At the DFT-LDA level, Nb_Sb (6-fold site) in Sb4Te7Y (P-3m1, no. 164) (on 1 of 12 sublattice sites) shows an electronic DOS in a window of about ±0.4 eV centered on the Fermi energy of 0.578 states/eV per atom.
According to r2SCAN meta-GGA, NiCo2S4 (I41/amd) has an electronic DOS in a window of about ±0.4 eV centered on the Fermi energy of 0.542 states/eV per atom.
According to HSE06 hybrid DFT, Mo_Sb in As3Sb2TeY6 (P-1, no. 2) (on 1 of 6 sublattice sites) has an electronic DOS in a window of about ±0.4 eV centered on the Fermi energy of 0.211 states/eV per atom, a near-E_F spin polarization of -3.94 % and a maximum site-projected spin moment of 1.772 μ_B.
According to r2SCAN meta-GGA, Sn_Si in Au2Si2Y (I4/mmm, no. 139) (on 1 of 10 sublattice sites) has an electronic DOS in a window of about ±0.4 eV centered on the Fermi energy of 0.232 states/eV per atom.
At the HISS level, Ag11AlAuSn3 (P4/mmm, no. 123) (remark: doubtful) shows an electronic DOS in a window of about ±0.4 eV centered on the Fermi energy of 0.223 states/eV per atom.
At the DFT (PBEsol) level, Ag4Ba3In2 (C2/m, no. 12) shows an electronic DOS in a window of about ±0.4 eV centered on the Fermi energy of 0.673 states/eV per atom.
According to r2SCAN meta-GGA, GeSiZr4 (P4/mcc, no. 124) has an electronic DOS in a window of about ±0.4 eV centered on the Fermi energy of 0.518 states/eV per atom.
At the HLE17 level, Ni_Si in Ca2Ir3Si (R-3m, no. 166) (on 1 of 4 sublattice sites) shows an electronic DOS in a window of about ±0.4 eV centered on the Fermi energy of 0.538 states/eV per atom.
At the r2SCAN meta-GGA level, FeNb6Sn2 (P31m, no. 157) shows an electronic DOS in a window of about ±0.4 eV centered on the Fermi energy of 0.712 states/eV per atom.
At the DFT-LDA level, N_i^0 in Cu6GeZn5 (P2/m, no. 10) (supercell of 24 atoms) shows an electronic DOS in a window of about ±0.4 eV centered on the Fermi energy of 0.253 states/eV per atom.
According to HSE06 hybrid DFT, Al_Zn in F6K2NaZn (I4/m, no. 87) (on 1 of 4 sublattice sites) (remark: doubtful: the cell isn't fully relaxed) has an electronic DOS in a window of about ±0.4 eV centered on the Fermi energy of 0.355 states/eV per atom.
At the r2SCAN meta-GGA level, a neutral Sn-on-Ge antisite (site 1 of 2) in Y8Ge5Sn (I-4) (28-atom cell) shows an electronic DOS in a window of about ±0.4 eV centered on the Fermi energy of 0.385 states/eV per atom.
At the DFT-LDA level, Cu_Rh in C15 Rh2Sm (Cu doping level: 25%) shows an electronic DOS in a window of about ±0.4 eV centered on the Fermi energy of 2.233 states/eV per atom, a near-E_F spin polarization of 76.27 %, a total magnetic moment per cell of 11.03 μ_B and a maximum site-projected spin moment of 5.949 μ_B.
According to DFT (PBEsol), C3O2Zr6 (C2/m, no. 12) has an electronic DOS in a window of about ±0.4 eV centered on the Fermi energy of 0.294 states/eV per atom, a Voigt–Reuss–Hill shear modulus of 118.8 GPa, a modulus of elasticity (Hill average) of 297.0 GPa, a ν_H of 0.249, a longitudinal acoustic velocity (polycrystalline average) of 7.174 km s⁻¹ and a transverse elastic wave velocity in the polycrystal of 4.145 km s⁻¹.
At the optPBE-vdW level, Mo2TaVW4 (P-4m2, no. 115) shows an electronic DOS in a window of about ±0.4 eV centered on the Fermi energy of 0.470 states/eV per atom.
According to MS2, Vac_Ca^0 in AlCaSiZn2 (I-4m2, no. 119) (supercell of 25 atoms) has an electronic DOS in a window of about ±0.4 eV centered on the Fermi energy of 0.274 states/eV per atom.